DFT results

Task: estimate the r2SCAN result for trigonal AlCr8HfTa2 [P3m1, No. 156].
Answer: a-axis length 4.865 Å and c-axis lattice parameter 7.981 Å

Q: What does r2SCAN give for a germanium-for-selenium substitution in zinc(II) selenide (substituted fraction x = 1/16)?
A: The a-axis length is 5.673 Å, the doped-site bond distance d_avg, averaged over the 4 nearest neighbours is 2.459 Å and the lattice volume change on a per-atom basis is 0.428 %.

Q: What does r2SCAN give for hexagonal GeHfNi [P6_3mc, No. 186]?
A: The a-axis length is 4.065 Å, the c-axis lattice parameter is 6.469 Å, the density is 11.12 g/cc, the mean NN distance is 2.484 Å and the shortest interatomic contact is 2.437 Å.

Task: estimate the r2SCAN+D3(BJ) result for triclinic CaCu2O4Sb2Se2 [P-1, No. 2].
Answer: a-axis length 3.727 Å, unit-cell parameter b 3.727 Å and c-axis lattice parameter 13.04 Å

Q: What does PBEsol give for a nickel-for-vanadium substitution (site 1 of 3) in monoclinic pentavanadium octasulfide [C2/m, No. 12] (substituted fraction x = 1/10)?
A: The a-axis length is 11.09 Å, the unit-cell parameter b is 6.495 Å, the c-axis lattice parameter is 7.698 Å, the doped-site bond distance d_avg, averaged over the 6 nearest neighbours is 2.333 Å and the lattice volume change on a per-atom basis is -1.678 %.

Task: estimate the r2SCAN result for a hafnium-for-scandium substitution in orthorhombic Bi2Co2ScTa [Pmn2_1, No. 31] (substituted fraction x = 1/4).
Answer: a-axis length 4.311 Å, unit-cell parameter b 8.629 Å, c-axis lattice parameter 6.105 Å, doped-site bond distance d_avg, averaged over the 10 nearest neighbours 2.905 Å and lattice volume change on a per-atom basis -0.047 %

Q: What does r2SCAN give for TiNbGaC [P-6m2]?
A: The a-axis length is 3.084 Å and the c-axis lattice parameter is 13.55 Å.

Task: estimate the r2SCAN result for a phosphorus-for-sulfur substitution (next to 1 Hg and 3 Zn) in trigonal HgS2TeZn2 [P3m1, No. 156] (substituted fraction x = 1/8).
Answer: a-axis length 4.065 Å, c-axis lattice parameter 10.26 Å, doped-site bond distance d_avg, averaged over the 4 nearest neighbours 2.364 Å and lattice volume change on a per-atom basis -0.664 %

Q: What does HSE06 give for a lead-for-tin substitution in orthorhombic strontium orthostannate [Cmce, No. 64] (substituted fraction x = 1/4)?
A: The a-axis length is 5.786 Å, the unit-cell parameter b is 12.56 Å, the c-axis lattice parameter is 5.849 Å and the lattice volume change on a per-atom basis is 2.502 %.

Task: estimate the r2SCAN result for AuSnInSe3 [Cmcm].
Answer: a-axis length 4.008 Å, unit-cell parameter b 14.36 Å and c-axis lattice parameter 10.75 Å

Q: What does r2SCAN give for an indium-for-silicon substitution in trigonal magnesium orthosilicate [P-3m1, No. 164] (25% In-doped)?
A: The a-axis length is 5.952 Å, the c-axis lattice parameter is 4.949 Å, the doped-site bond distance d_avg, averaged over the 4 nearest neighbours is 2.027 Å and the lattice volume change on a per-atom basis is 4.030 %.

Q: What does r2SCAN give for an indium-for-tin substitution (site 1 of 7) in monoclinic ordered Sn0.4375Ge0.375Si0.1875 [Pm, No. 6] (substituted fraction x = 1/14)?
A: The a-axis length is 6.003 Å, the unit-cell parameter b is 4.189 Å, the c-axis lattice parameter is 17.26 Å, the doped-site bond distance d_avg, averaged over the 4 nearest neighbours is 2.607 Å and the lattice volume change on a per-atom basis is -0.278 %.